Simulation summary

bulk HfF4 [C2/c], etch reaction HfF4(s) + HNMe2(g) → HfF3(NMe2)(g) + HF(g)
functional: RPBE//r2SCAN+rVV10
remark: only r2SCAN+rVV10 has a lab check's verdict
ΔE_rxn per atom removed (overall reaction): 1.66 eV

β-ZrF4 (100) surface, reaction Zr* + 4 F* + Hhfac(g) → Zr vacancy + ZrF3(hfac)(g) + HF(g) at a top Zr atom (originally bonded to 6 F), 1.54 nm² surface cell
functional: ωB97M-V//r2SCAN+rVV10
remark: r2SCAN+rVV10 missed its lab check on which materials etch
ΔE_rxn per atom removed (overall reaction): 3.37 eV

GaF3(01-12) at its fivefold site, reaction Ga* + 3 F* + 3 CH3OH(g) → Ga vacancy + Ga(OCH3)3(g) + 3 HF(g) at a top Ga atom (originally bonded to 5 F), 2.01 nm² cell
functional: HSE06-D3(BJ)//r2SCAN+rVV10
remark: r2SCAN+rVV10 missed its lab check on which materials etch
ΔE_rxn per atom removed (overall reaction): 5.01 eV

bulk MgCl2 crystal [R-3m], etch reaction MgCl2(s) + 2 H2(g) → MgH2(g) + 2 HCl(g)
functional: rev-vdW-DF2//r2SCAN+rVV10
remark: only r2SCAN+rVV10 has a lab check's verdict
ΔE_rxn per atom removed (overall reaction): 6.05 eV

SrF2(111) slab, reaction Sr* + 2 F* + Hacac(g) → Sr vacancy + SrF(acac)(g) + HF(g) at a top Sr atom (originally bonded to 7 F), 1.29 nm² surface cell
functional: r2SCAN+rVV10
remark: this method missed its lab check on which materials etch
ΔE_rxn per atom removed (overall reaction): 6.29 eV

β-ZrF4 (100) surface, reaction Zr* + 4 F* + 4 Zn(C2H5)2(g) → Zr vacancy + Zr(C2H5)4(g) + 4 ZnF(C2H5)(g) at a top Zr atom (originally bonded to 6 F), 1.54 nm² surface cell
functional: RPBE//r2SCAN+rVV10
remark: r2SCAN+rVV10 missed its lab check on which materials etch
ΔE_rxn per atom removed (overall reaction): 5.87 eV

bulk ZnCl2 [Pna21], etch reaction ZnCl2(s) + 2 CH3CN(g) → ZnCl2(CH3CN)2(g)
functional: HSE06-D3(BJ)//r2SCAN+rVV10
remark: only r2SCAN+rVV10 has a lab check's verdict
ΔE_rxn per atom removed (overall reaction): 0.49 eV

Cl-terminated m-HfO2(-111) (9.2 Cl nm⁻²), reaction Hf* + 4 Cl* + 2 CO(g) → Hf vacancy + HfCl4(CO)2(g) at a top Hf atom (originally bonded to 4 O and 3 Cl), 1.31 nm² surface cell
functional: HSE06-D3(BJ)//r2SCAN+rVV10
remark: not checked against measurements; includes the strain of a crowded layer; may include a rearrangement of the surface
ΔE_rxn per atom removed (overall reaction): 1.34 eV